Simulation summary

otherwise H-covered Si(001) (2 × 1), top layer Ge, band of the scissor of SiH2 bonded to two Ge (one mode per cell) at the reacting site before the step SiH2* → Si* + H2(g) (bridging the two atoms of one dimer (Ge and Ge)), in-plane cell area of 2.4 nm²; PBEsol (remark: not checked against measurements; rough, from few k-points); integrated IR absorption intensity per cell, summed over both in-plane polarisations 0.0 km/mol
gaseous PbS, name: lead monosulfide; G0W0@ωB97X-D3(BJ)//ωB97X-D3(BJ) (remark: not checked against measurements); binding energy of occupied level 2, counted from the highest, with levels of like energy grouped 9.4 eV; binding energy of occupied level 3, counted from the highest, with levels of like energy grouped 15.1 eV; binding energy of occupied level 4, counted from the highest, with levels of like energy grouped 20.2 eV
zero-bias MIM junction of FE Hf₀.₅Zr₀.₅O₂(001) (Pca2_1) with Mo(110) on both sides, 8 cation planes thick, ordered alloy, bcc Mo strained to fit the film, abrupt single-domain model, polarization counted from cubic fluorite, polarized from bottom to top, with one O moved from the film's outermost layer into the electrode at the bottom interface, one per 79 Å², neutral cell, planes counted from the interface that the polarization points away from; r²SCAN+rVV10 (remark: not checked against measurements); LDOS at E_F (cation plane 3) 0.00034 per eV per cation
bare Ge(100), with buckled dimers (p(2×2)), C atom (bonded to 3 C) of intact adsorbed Ru(EtCp)2, coverage 0.78 per nm²; HSE06 ΔSCF on r²SCAN+rVV10 geometries (remark: its lab check passed, but had no case like this; partly dissociated, with a bond stretched by over 18%; less sure, as electrons probably drifted into a level that the hole pulls down); C 1s binding energy (referenced to the vacuum level of the adsorbate-free surface, calibrated to one measured line) 289.48 eV
amorphous InGaO_x (In/Ga = 3/1), In atom (bonded to 5 O; 3.66 Å from the defect) at an O vacancy holding two H (charge 0; as two H on metals; the missing O was bonded to 3 In and 1 Ga; nearest metals In at 2.1 Å, Ga at 2.2 Å, In at 2.3 Å, In at 2.4 Å and In at 3.3 Å); LAK on r²SCAN geometries (remark: such values missed their lab check, which had only other elements; a learned potential made the glass); C_Q(¹¹⁵In) 259 MHz
a (111) superlattice of perovskite CaTiO3 and CaHfO3, 3 and 1 cation planes in turn, stress-free, space group P21/c, pseudocubic axes a ≤ b ≤ c, single domain at 0 K and fixed strain; r²SCAN+rVV10 with PBEsol's Born charges and ε∞ (remark: this method missed its lab check; r2SCAN+rVV10 overestimates undoped CaTiO3's permittivity); lowest principal static k-value 89.1; intermediate principal value of the static permittivity tensor 113; highest principal value of the static permittivity tensor 133
hydroxylated monoclinic ZrO2(001), with 7.5 bridging OH per nm², band of the bend of OH bonded to two Zr (the higher in wavenumber of 2 such; 3 modes per cell) at the reacting site after the step O-H* + SiMe3(NMe2) → O-SiMe3* + HNMe2, 1.1 nm² cell; PBEsol (remark: not checked against measurements; the product may have lower forms); infrared intensity I_⊥ (per cell, field perpendicular to the surface plane) 2.7 km/mol
OH adsorbate on the RhAl(110) slab with mixed Al–Rh termination and a pre-existing O adlayer of 8.9 atoms/nm², in-plane cell area 1.01 nm²; rev-vdW-DF2 (remark: the surface itself rearranges; may include a further rebuilding of the surface); adsorbate net charge from Bader charge analysis -0.82 e; adsorbate-induced work function change 0.04 eV; harmonic ν_max of the adsorbate 3817 cm⁻¹
ZnTe (F-43m), O migration by the interstitial mechanism, path: the lowest for long-range travel, charge 0; PBEsol (remark: not checked against measurements); migration energy 0.68 eV; migration volume ΔV_m = ∂E_m/∂P -0.1 Å³; dE_m/dε for in-plane biaxial strain, (001) plane (ε > 0 in tension, min. over orientations) -17 meV/%; strain derivative of the migration barrier for biaxial strain in the (001) plane (tensile positive), maximum over orientations 34 meV/%; (∂E_m/∂ε)_min over orientations, uniaxial stress along [110], tension positive -8 meV/%; (∂E_m/∂ε)_max over orientations, uniaxial stress along [110], tension positive 20 meV/%
iridium monosilicide (IrSi) (Pnma, orthorhombic), Y at the Ir position, Δμ_i ≤ 0 and vacancy E_f ≥ 0 as the only bounds on the rich limits, no limits from other compounds; optB86b-vdW on r²SCAN geometries (remark: not checked against measurements); defect formation energy of dissolved Y, Ir-rich chemical potentials, bulk Y reference 0.76 eV; defect formation energy of dissolved Y, Si-rich chemical potentials, bulk Y reference -0.54 eV
amorphous indium gallium zinc oxide with an atomic ratio of In:Ga:Zn = 3:2:1, O atom (bonded to 1 In and 2 Ga at 1.87 to 2.10 Å), defect-free, melt-quenched sample 8; LAK on r²SCAN geometries (remark: such values missed their lab check; a learned potential made the glass); ¹⁷O quadrupolar coupling constant C_Q 5.73 MHz
a free-standing (001) film of 6 cation layers cut from antipolar orthorhombic (Pbca) Hf0.5Zr0.5O2, indexed on a 10.0 × 5.2 × 5.1 Å cell, Hf and Zr in alternate planes, with 2 HF taken up on each face per 53 Å² cell; one-shot HSE06 on r²SCAN+rVV10 orbitals and geometries (remark: not checked against measurements; sensitive to the arrangement of H; the k-mesh can miss a band edge); electron affinity from the bulk CBM, averaged over both surfaces 2.29 eV
zinc blende ZnO with Si on 4.17% of the cation sites and compensating vacancies on 4.17% of the cation sites, stress-free, one quasi-random Zn44Si2O48 cell; r2SCAN (remark: not checked against measurements); relative energy (wurtzite phase = 0) 19.7 meV per formula unit
single-layer α-In₂Se₃-structured AlInSe₃ with atomic planes Se/Al/Se/In/Se from the bottom up, polar form: fourfold metal down, structure: reversed, fourfold metal up, lattice of the polar form; HSE06 on r²SCAN+rVV10 geometries (remark: not checked against measurements); valence band edge position E_V relative to E_vac above the slab (at 0.33 of the path from Γ to M) -5.732 eV; E_CBM at Γ w.r.t. the vacuum above the top surface -3.554 eV
amorphous In-Ga-Zn oxide (In:Ga:Zn = 2:1:3), In atom (bonded to 6 O; 2.81 Å from the defect) at interstitial H (charge -1; as a hydroxyl; nearest metals Zn at 2.3 Å, Zn at 2.4 Å, Zn at 2.5 Å, Zn at 2.6 Å and In at 2.8 Å); LAK on r²SCAN geometries (remark: such values missed their lab check, which had only other elements; a learned potential made the glass; metals trap two of the electrons, and in HSE06 such forms are almost never as stable as charge +1; includes a lasting rearrangement of the glass; the sign means little, as η is near 1); C_Q(¹¹⁵In) -141 MHz
W diffusion along the Σ5 (001) twist grain boundary in bcc Mo; PBEsol (remark: the same calculation in r2SCAN missed its lab check); E_seg relative to the most stable bulk Mo site (negative = bound) 0.03 eV
monoclinic HfO₂(001) film on an amorphous SiO₂ substrate, Hf atom (bonded to 6 O at 2.02 to 2.64 Å and 1 Si at 2.69 Å; 1.9 Å from the defect's centre; 1.1 Å into the monoclinic HfO2 from the interface) at an O vacancy (charge -1; spin moment 1 μB; 0.6 Å into the amorphous SiO2 from the interface) in a stack; PBEsol ΔSCF on HSE06 geometries (remark: atoms' shifts narrowly missed their lab check; one small model of the interface; the frozen core made Hf's shifts 21% too large in test molecules); initial-state Hf 4f binding energy shift relative to the same atom in the defect-free structure -0.93 eV; ΔE_B^final(Hf 4f), screening term only, vs. the same atom without the defect -0.63 eV
gaseous Ti(tBu)(OMe)3⁻, doublet, anion of: (tert-butyl)trimethoxotitanium; ωB97X-D3(BJ); vibrational zero-point energy 6.587 eV
monolayer of MoS2, then modified (S replaced by 2 O: 2.9 per nm²), recoil ejection of MoO from the surface, outward normal recoil direction for the entire MoO unit, held by 1 Mo-S and 3 Mo-O bonds to the surface, Mo 1.53 Å below the uppermost atom, 1.40 nm² slab at 0 K; r²SCAN molecular dynamics (remark: not checked against measurements); est. post-escape outward K.E. of MoO₃S (recoil energy 9.188 eV) 0.67 eV; est. post-escape outward K.E. of MoO₃S (recoil energy 9.674 eV) 1.04 eV; est. post-escape outward K.E. of MoO₃S (recoil energy 14.06 eV) 4.64 eV
amorphous indium gallium zinc oxide with an atomic ratio of In:Ga:Zn = 10:1:1, O atom (neighbours Zn at 1.93 Å (which has 3 O), In at 2.03 Å (5 O), In at 2.11 Å (5 O); 3.52 Å from the defect) at an O vacancy holding one H (charge +1; as H on metal; the missing O was bonded to 3 In and 1 Zn; nearest metals In at 2.2 Å, In at 2.3 Å, Zn at 2.7 Å, In at 2.7 Å and Zn at 3.6 Å); r2SCAN (remark: such values missed their lab check; a learned potential made the glass); ¹⁷O quadrupolar coupling constant C_Q 4.36 MHz; EFG asymmetry parameter η 0.48
As atom replacing Si at the coincident-lattice interface between orthorhombic Pnma NiSi(010) and TaN(0001) of WC structure type with Ta termination, Γ = 1/1.42 atoms/nm², 5:19 interface supercell, twisted by 7.4°, TaN lattice strained 3.5% and -3%; r2SCAN (remark: not checked against measurements; an idealized interface, with no sites tried inside the TaN; the host has moments that may be an artifact; the conductor would break within itself first); E_seg at the TaN fracture surface vs. a bulk NiSi substitutional site (negative = bound) -2.83 eV
baddeleyite-type hafnium oxide, Cu interstitial adjacent to Ba at the Hf position, charge +1, spin 1, about C1 symmetry, nucleus: Cu with 4 O at 1.90 to 1.93 Å and 2 Hf at 2.55 to 2.56 Å, part of the defect and with the most spin; PBEsol on HSE06 geometries; net spin within the atom's Voronoi cell 0.504 electrons
single As vacancy near where Al₂O₃ meets the Ga-terminated (001) face of GaAs, interface 1, upper (001) surface of GaAs, cation-terminated, adjoining Al₂O₃: site 7.6 Å within GaAs, bonded to 4 Ga; HISS (remark: one site in one model; a metastable level in HSE06; the defect moves or rebonds away from this site; not converged with the cell's size; the same calculation in HSE06 missed its lab check); Fermi level position above the GaAs VBM where the stable charge state changes between -1 and -2 1.39 eV; Fermi level position above the GaAs VBM where the stable charge state changes between -2 and -3 0.67 eV
amorphous InGaO_x (In/Ga = 1/5), H atom (neighbours Ga at 1.58 Å (which has 3 O), Ga at 2.19 Å (5 O); nearest O at 2.62 and 2.66 Å) at an O vacancy holding one H (charge -1; as H on metal; the missing O was bonded to 3 Ga; nearest metals Ga at 2.0 Å, Ga at 2.2 Å, Ga at 2.2 Å, Ga at 3.4 Å and In at 3.5 Å); HSE06 on r²SCAN geometries (remark: such values missed their lab check, which had only other elements; a learned potential made the glass; it may ionize in a larger cell; metals trap two of the electrons, and in HSE06 such forms are almost never as stable as charge +1); ²H quadrupole coupling constant C_Q 0.083 MHz; EFG asymmetry parameter η 0.09